First-principles data

formula  symmetry  system  theory  result
monoclinic auric chloride  P2₁/c  +3% isotropic strain within the (001) plane  MACE-MPA-0+D3(BJ) (machine-learned potential)  ΔE vs. the undeformed cell 2.037 meV atom⁻¹; mean in-plane stress σ∥ (positive = tensile) 0.334 GPa
CsSr2BiO5  Immm  on the lattice of RbSr2BiO5  LMBJ  conduction-band effective mass 0.85 mₑ
orthorhombic Pb₃SnSeTe₂S  Pmm2  -0.8% isotropic strain within the (001) plane  DFT-PBEsol  ΔE vs. the undeformed cell 0.981 meV atom⁻¹; mean in-plane stress σ∥ (positive = tensile) -0.674 GPa
tetragonal HgFeC₄N₄S₄  I-4  -  PBEsol+DMFT  maximum dynamically screened moment of a d shell in the paramagnetic state 3.717 μB; highest instantaneous on-site magnetic moment of the d electrons 3.767 μB